Calculated properties

When the (100) surface of RaAg2SnSe4 (space group I222) (10.5 Å film) is calculated with HSE06 (remark: doubtful: the cells may differ in a second way, such as a distortion that only some of them made, so their differences needn't come from the stated change), the computed band gap is 1.59 eV.
We ran HISS on Sr3Al2Ge2(010) (space group Immm) (12.0 Å thin film) and found that its computed band gap is 0.00 eV.
We ran LDA on Au2In(101) (space group I4/mcm) (11.4 Å thin film) and found that its computed band gap is 0.00 eV.
We ran PBEsol on LiCuHPS4 (space group P1) and found that its computed band gap is 1.79 eV.
We ran HSE06 on the (100) surface of ZrRhCuSi2 (space group I-4m2) (7.5 Å film) and found that its computed band gap is 0.00 eV.
We ran PBEsol on the (110) surface of Fe5Al4Si (space group P4/mmm) (4.0 Å film) and found that its computed band gap is 0.00 eV.
When RbNa2SbO4(100) (space group I-42m) (5.9 Å thin film) is calculated with HSE12s, the computed band gap is 4.61 eV.
When SrPd5Bi2(001) (space group Immm) (5.7 Å thin film) is calculated with r2SCAN+SOC, the computed band gap is 0.00 eV.
We ran HISS on Sc3Rh2Al(110) (space group P4/mmm) (4.6 Å thin film) and found that its computed band gap is 0.00 eV.
When Al4N3P (space group P3m1) is calculated with r2SCAN, the computed band gap is 0.00 eV.
We ran PBEsol on the (110) surface of Zr8N3O2 (space group C2/m) (5.5 Å film) and found that its computed band gap is 0.00 eV.
We ran HSEsol on ordered LaP0.5As0.5(11-20) (space group R-3m) (4.3 Å thin film) and found that its computed band gap is 1.51 eV.
When InAl3P2As2(11-20) (space group R3m) (8.0 Å thin film) is calculated with rev-vdW-DF2, the computed band gap is 1.35 eV.
We ran HISS+SOC on InSbSnS(11-20) (space group R3m) (7.1 Å thin film) and found that its computed band gap is 1.14 eV.
When FePt3 (space group P63/mmc) is calculated with HSE06, the computed band gap is 0.00 eV.
When Zn3Al(110) (space group P4/mmm) (7.8 Å thin film) is calculated with HSE06, the computed band gap is 0.00 eV.
When ordered Ag2Al0.5Ga0.5 (space group Pmc21) is calculated with MS-B86bl, the computed band gap is 0.00 eV.
When LaTaN2O(010) (space group Pbcm) (11.2 Å thin film) is calculated with HSE06, the computed band gap is 2.59 eV. Experiment gives bulk LaTaN2O (perovskite) an optical gap of 2.0 eV (powder, from absorption onset wavelength, diffuse reflectance).
We ran LDA on the (11-20) surface of VS (vanadium monosulfide) (space group P-6m2) (6.2 Å thin film) and found that its computed band gap is 0.00 eV.
When Hf2FeIn(110) (space group P4/mmm) (8.6 Å thin film) is calculated with HSE06, the computed band gap is 0.00 eV.
We ran PBEsol on Mo6NiGa (space group Pm-3) and found that its computed band gap is 0.00 eV.
When ScSeS (space group P-1) is calculated with SOGGA, the computed band gap is 1.10 eV.
We ran r2SCAN on the (110) surface of Ti3TaRu2 (space group P4/mmm) (4.3 Å film) and found that its computed band gap is 0.00 eV.
When PdAuSn (space group I4mm) is calculated with r2SCAN, the computed band gap is 0.00 eV.